Formula; Symmetry; Method; Remark; Result
K3NbOHF7; C2/c; r²SCAN; -; "magnitude of the O quadrupole coupling constant 3.37 MHz; max. NQR freq. (O) 1.01 MHz; principal EFG component Vzz at the H site 0.79 ×10²¹ V/m²; electric field gradient asymmetry η at the hydrogen nucleus 0.32; magnitude of the H quadrupole coupling constant 0.055 MHz; max. NQR freq. (H) 0.045 MHz"
Zn7Ca2F18; P-1; r²SCAN; -; average electron effective mass 0.51 m₀
RhNa3F6; P2_1/c; r²SCAN; -; ΔEf -2.58 eV per atom
MnCaN2; Pnma; r²SCAN; -; cell volume per atom 12.7 A^3/atom
CoYNaCl6; P-31c; r²SCAN+U+rVV10; -; ΔEf -1.97 eV per atom
C12H9Cl2NO4; P-1; r²SCAN+rVV10; -; cell volume per atom 10.5 A^3/atom
Ni4HfB4; P4_2/nmc; r²SCAN; -; DOS at the Fermi level 0.44 per eV per atom
SnRu2Ce2; Cmmm; r²SCAN; -; "Re(ε) at 633 nm 1.4; imaginary part of the dielectric function at 633 nm 33"
Ni2MgGe; Cmcm; r²SCAN; -; "reflectance at a wavelength of 450 nm 43 %; reflectance at a wavelength of 550 nm 55 %; reflectance at a wavelength of 633 nm 55 %; reflectance at a wavelength of 650 nm 55 %"
Ba4Mg2RhCu; P-6m2; r²SCAN+rVV10; -; "principal EFG component Vzz at the Rh site 3.48 ×10²¹ V/m²; electric field gradient asymmetry η at the rhodium nucleus 0.00; principal EFG component Vzz at the Cu site 1.94 ×10²¹ V/m²; electric field gradient asymmetry η at the copper nucleus 0.00; magnitude of the Cu quadrupole coupling constant 10.3 MHz; max. NQR freq. (Cu) 5.16 MHz"
HgCsHF6; Cm; r²SCAN + spin-orbit coupling; -; "spin splitting ΔEVB 0.00 meV; k-linear spin-splitting coefficient of the valence band 0.12 eV Å; conduction-band spin splitting Δc 0.00 meV"
CrIn2MgF6; I4/mmm; r²SCAN+U; -; average on-site plus induced spin moment μs per Cr 4 μB
Pa2CoBiO8; I-4; r²SCAN+U; -; abs(m_spin) on Co (SOC) 2.94 μB
Tl3Ni2F7; Cmmm; HSE06; -; calculated electronic band gap 4.05 eV
sodium acid fluoride (NaHF2); R-3m; HSE06; -; calculated electronic band gap 9.22 eV
CuPt9Ta2; P4/mmm; r²SCAN; -; "ε″ (interband, 3 eV) 25; ε″ (interband, 5 eV) 8.1"
Rh3HfB; Pm-3m; r²SCAN; metallic, and in good metals electrons carry most of the heat; "Pugh's ductility index (B/G) 2.19; compressional wave velocity 5.70 km/s; transverse speed of sound 3.04 km/s; average speed of sound 3.40 km/s; Debye temperature θD 422 K; κL,min 1.1 W m⁻¹ K⁻¹"
Pt2Te3; R-3c; r²SCAN+rVV10; -; "ε″ (interband, 3 eV) 14; ε″ (interband, 5 eV) 6.8"
InAuZrSc; P4mm; r²SCAN; -; "ħω_p 4.10 eV; rms Fermi velocity ⟨v_F²⟩^(1/2) 4.16 ×10⁵ m/s; ρλ 13.7 ×10⁻¹⁶ Ω m²; ωp,min 3.95 eV; ωp,max 4.38 eV; figure of merit ρλ along the optimal transport axis 13.6 ×10⁻¹⁶ Ω m²"
Ba6RhAu; C2/m; r²SCAN+rVV10; -; "single-crystal elastic constant C44 5.2 GPa; single-crystal elastic constant C55 11.1 GPa; single-crystal elastic constant C66 6.1 GPa; single-crystal elastic constant C15 -2.5 GPa; single-crystal elastic constant C25 0.3 GPa; single-crystal elastic constant C35 -0.8 GPa"
NbRh5Zn4; P4/mmm; r²SCAN; -; "Bader partial charge averaged over Nb sites 1.38 e; Bader partial charge averaged over Rh sites -0.62 e; Bader partial charge averaged over Zn sites 0.44 e"
W2InRbO8; P-3m1; r²SCAN + spin-orbit coupling; -; "spin splitting ΔEVB 0.00 meV; k-linear spin-splitting coefficient of the valence band 0.00 eV Å; conduction-band spin splitting Δc 0.00 meV; spin-splitting strength α in the conduction band 0.00 eV Å"
CoY3O6; Cmc2_1; r²SCAN+U; -; "300 K effective density of valence-band states NV 1.1e+20 cm⁻³; VB1–VB2 splitting in the spin channel of the VBM 0.00 eV; magnitude of the VBM offset between spin channels 0.18 eV"
AlGa4; P4/mmm; r²SCAN; -; "single-crystal elastic constant C11 78.0 GPa; single-crystal elastic constant C12 45.7 GPa; single-crystal elastic constant C13 46.4 GPa; single-crystal elastic constant C33 118 GPa; single-crystal elastic constant C44 1.7 GPa; single-crystal elastic constant C66 10.9 GPa"